Computed values

When the gas-phase abstraction reaction of ScBr3 with SiCl3 to give ScBr2 and SiBrCl3 is calculated with ωB97M-V on a saddle from the learned potential OrbMol-v2 (remark: not checked against measurements; DFT didn't confirm this saddle), the electronic energy of the doublet transition state relative to the separated reactants is -45.6 kJ/mol.
We ran DD-PBE0 on HSE06 geometries on Cu on Zn's site next to S on O's site in wurtzite ZnO (P63mc) (charge 0, spin 1/2, about Cs symmetry, nucleus: Cu with 3 O at 1.91 to 2.12 Å and 1 S at 2.22 Å, part of the defect and with the most spin) (remark: transition-metal guests' couplings missed their lab check; the orbital term is left out, and may be large) and found that its axial hyperfine parameter b of copper-63 (A∥ = a_iso + 2b) is -245 MHz.
We ran r2SCAN ΔSCF on a nearest-neighbor P(Si)–H(i) pair in zirconium orthosilicate (ZrSiO4) (I4_1/amd, No. 141) (charge -2, atom: P with 1 H at 1.38 Å, 3 O at 1.66 to 1.81 Å and 1 Si at 2.48 Å, part of the defect) (remark: such values missed their lab check, which had only other elements) and found that its P 2p core-level binding energy shift relative to substitutional P on the Si site in charge state +1 is -4.21 eV, its initial-state P 2p binding-energy shift with respect to the P_Si defect with charge +1 is -3.53 eV and its P 2p XPS shift due to final-state effects (referenced to phosphorus substituting for silicon in the +1 charge state) is -0.68 eV.
When a single Ag atom adsorbed on clean RuAl(110) is calculated with transition-state theory on rev-vdW-DF2 (remark: the same calculation in r2SCAN+rVV10 missed its lab check on barriers), the adatom hop rate per path along the easy diffusion direction at 25 °C is 8e+07 s⁻¹, the adatom hop rate per path along the easy diffusion direction at 100 °C is 5e+08 s⁻¹, the adatom hop rate per path along the easy diffusion direction at 250 °C is 4e+09 s⁻¹ and the adatom hop rate per path along the easy diffusion direction at 400 °C is 1.3e+10 s⁻¹.
We ran DFT (PBEsol) on randomly distributed substitutional Cr on W sites in wolfram (W) (Im-3m, No. 229) (6.0 per 100 lattice sites) and found that its typical Cr–Cr nearest-neighbor distance is 3.18 Å, its typical separation of Cr from its nearest W neighbour is 2.66 Å and its typical W–W nearest-neighbor distance is 2.69 Å.
When a short-circuited metal-insulator-metal stack (metal: Mo(110), insulator: wurtzite Al0.67Sc0.33N(0001)) (8 cation planes thick, ordered alloy with zigzag chains of the rarer cation, bcc Mo strained to fit the film, single domain, with Ga in place of all the outermost cations at its top interface, polarized away from the top interface, planes counted from the interface that the polarization points away from) is calculated with r2SCAN+rVV10 (remark: not checked against measurements; an interface reacted), the layer-averaged cation Bader charge (cation layer 7) is 2.23 e and the layer-averaged cation Bader charge (cation layer 8) is 2.04 e.
When an O atom (bonded to 1 Ga and 2 Zn; to 1 Ga and 3 Zn without the defect; 2.70 Å from the defect) at an O vacancy holding two H (charge 0; as two H on metals; the missing O was bonded to 2 Ga and 1 Zn; nearest metals Ga at 1.8 Å, Zn at 2.0 Å, Ga at 2.8 Å, Zn at 3.2 Å and Zn at 3.3 Å) in amorphous GaZnO_x (Ga/Zn = 1/5) is calculated with r2SCAN meta-GGA (remark: such values missed their lab check; a learned potential made the glass; includes a lasting rearrangement of the glass), the ¹⁷O quadrupolar coupling constant C_Q is 4.29 MHz and the EFG tensor asymmetry is 0.33.
When an anatase cell of 16 TiO2 units with 1 Ga and 1 V occupying Ti positions (lowest arrangement found, stress-free, space group P1, the ideal anatase cell's axes a ≤ b, single domain at 0 K and fixed strain) is calculated with DFT (PBEsol) (remark: the same calculation in r2SCAN+rVV10 missed its lab check; the cell is polar, so this may be a frozen ferroelectric's response), the smallest principal value of the zero-frequency dielectric tensor is 31.2, the median eigenvalue of the static permittivity tensor εs is 51.4 and the largest principal component of the total (electronic + ionic) static dielectric tensor is 60.4.
When the Ge(OH)3-OSiH3 + H3O⁺ acid hydrolysis reaction (aqueous, Ge-O cleavage, SiGe oxide cluster model) (6 further explicit waters, etchant at 1 mol/L, associative path) is calculated with LC-ωPBE-D3(BJ)/SMD//B3LYP-D4 (remark: this method missed its lab check; the change with temperature is unreliable; probably too high, as the hydronium must stay beside the bond), the log10 of the Eyring rate constant per bond (s⁻¹) at 80 °C and 1 M etchant is 3.5 and the log10 of the Eyring rate constant per bond (s⁻¹) at 160 °C and 1 M etchant is 3.2.
When an O atom (neighbours Ga at 1.85 Å (which has 5 O), Ga at 2.05 Å (5 O), In at 2.18 Å (6 O), In at 2.29 Å (7 O)) in amorphous InGaO_x (In/Ga = 2/1) (defect-free, quenched sample 4) is calculated with r2SCAN meta-GGA (remark: not checked against measurements; a learned potential made the glass), the initial-state O 1s core-level binding energy shift relative to the O average in the defect-free film is 0.28 eV.
When the reaction cyclo[CCCHCHCH]* → CHCHCHCC* on Al/Cu-terminated η2-CuAl(001) (axes b < c < a) is calculated with harmonic transition-state theory on r2SCAN+rVV10//rev-vdW-DF2 (remark: the same calculation in rev-vdW-DF2 missed its lab check on barriers), the log10 kf(200 °C) in s⁻¹ is -5.9, the log10 kf(300 °C) in s⁻¹ is -2.5 and the log10 kf(400 °C) in s⁻¹ is -0.2.
When the aqueous-phase scission of the Si-O linkage by H3PO4 with H3O⁺ in the Si(CH3)2(OH)-OSi(OH)3 cluster representing a low-κ organosilicate dielectric (3 further explicit waters, etchant at 1 mol/L, its parts already together, associative path) is calculated with ωB97M-V/SMD//B3LYP-D4 (remark: this method missed its lab check), the Gibbs energy change ΔG for forming the prereaction complex from the separated reactants at 25 °C is 20.4 kJ/mol, the Gibbs free energy of the first transition state (Si-O bond formation) relative to the separated reactants at 25 °C is 56.8 kJ/mol, the ΔG(separated reactants → intermediate adduct) at 25 °C is 46.5 kJ/mol, the ΔG‡ of TS2 (Si–O scission with 2 H transfers, 25 °C) measured from the separated reactants is 97.6 kJ/mol and the G_rel of the product complex (25 °C, reference: infinitely separated reactants) is 19.5 kJ/mol.
We ran HSE06 hybrid DFT on a nearest-neighbor S(N)–S(N) pair in 2H-aluminium nitride (in its lowest form at each charge) (remark: not checked against measurements) and found that its minimum principal component of the elastic dipole tensor for q = 0 (positive = expansive) is 31.7 eV, its second-largest principal component of the elastic dipole tensor for charge state 0 (positive if the defect expands the lattice) is 37.5 eV and its elastic dipole tensor, max. principal value (q = 0, > 0 for expansion) is 42.0 eV.
We ran G0W0@ωB97X-D3(BJ)//ωB97X-D3(BJ) on gaseous Al(acac) (name: (acetylacetonato)aluminium) (remark: not checked against measurements) and found that its BE of occupied level 20 (levels counted from the highest, degeneracies grouped) is 32.1 eV.
We ran ωB97M-V/C-PCM//B3LYP-D4 on aqueous Ta-O scission with HCl as the etching species (TaO(OH)2-OTaO(OH)2 cluster for Ta2O5) (3 further explicit waters, etchant at 1 mol/L, its parts already together, a path on which the metal first binds the new group) (remark: this method missed its lab check; rough, as its top isn't a saddle; the metal has fewer neighbors than in many solids, so may react far more easily than its film; the metal may hold too few waters; ωB97M-V's barriers on metals are below measured ones; forms with a further bridge, which can be much lower, were left out) and found that its largest free energy barrier at 25 °C measured from the reactants or any preceding on- or off-pathway minimum is 94.6 kJ/mol and its decadic logarithm of the Eyring–Polanyi rate per bond in s⁻¹ at 25 °C with the pre-formed etchant complex at 1 mol dm⁻³ is -3.8.
When the gas-phase dissociative ionization e⁻ + TeH(hmds) → TeH⁺ + hmds + 2 e⁻ (hmds: bis(trimethylsilyl)amido) is calculated with B2GP-PLYP-D3(BJ)//ωB97X-D3(BJ) (remark: not checked against measurements), the thermochemical threshold at 0 K is 11.39 eV.